crystal & space group & method & ΔHf [eV per atom] \\
\hline
YHgPb₂ & #123 & DFT-r2SCAN & -0.4 \\
Ag₄As & #87 & DFT-r2SCAN & 0.1 \\
La4PtSe3 & Cmmm & r2SCAN+rVV10 & -2.0 \\
C₅H₇N₅O₂S & #14 & r2SCAN+rVV10 & -0.1 \\
Rb₂NpNb₃O₁₂ & #166 & DFT-r2SCAN & -2.7 \\
SrLa₄Te₆ & #63 & r2SCAN+rVV10 & -1.9 \\
LiAgBr₄ & #15 & r2SCAN+rVV10 & -0.7 \\
Y₃Ni₈Sn & #160 & DFT-r2SCAN & -0.4 \\
KAmS₂ & #166 & r2SCAN+rVV10 & -1.9 \\
Rb₂PbO₂ & #2 & r2SCAN+rVV10 & -1.4 \\
TaMoPd₄ & #47 & DFT-r2SCAN & -0.3 \\
La₂MgGe₃ & #62 & DFT-r2SCAN & -0.8 \\
Fe₂AsTe₃ & #6 & DFT-r2SCAN & 0.0 \\
TiTaVO6 & P42nm & r2SCAN+U & -3.1 \\
Ti₄Ir₅In & #123 & DFT-r2SCAN & -0.8 \\
TaRhGa2 & P4/mmm & DFT-r2SCAN & -0.4 \\
CaY2Se3 & P-3m1 & DFT-r2SCAN & -2.1 \\
Ta₂Ru₃Zn & #123 & DFT-r2SCAN & -0.5 \\
V12PtGe3 & Pmmm & DFT-r2SCAN & -0.4 \\
CaInTe₂ & #123 & r2SCAN+rVV10 & -1.1 \\
ScW2Fe9 & R-3m & DFT-r2SCAN & 0.1 \\
Sr6PdAg2 & P21/c & DFT-r2SCAN & -0.3 \\
CeYAc2O6 & P21/c & r2SCAN+U & -3.8 \\
SrCo₂Ga₂B & #123 & DFT-r2SCAN & -0.3 \\